| Formula | Space group | Theory | Result |
|---|---|---|---|
| FeCoNi | No. 44 | r2SCAN | volume 11.0 Å³ per atom |
| Ca4LaMg4In | No. 83 | PBE | total magnetic moment per atom 0.00 μB/atom |
| YBiTe3 | No. 166 | a fit to the RPA's screening (on r2SCAN's bands) | screening parameter μ 1.15 Å⁻¹ |
| magnesium orthotellurate | No. 148 | HSE06 | theoretical band-gap energy 5.10 eV |